{"formula": "Er1 K1 P2 S7", "sg": "P21/c", "xc": "r²SCAN", "splitting of the top two valence bands [eV]": 0.00}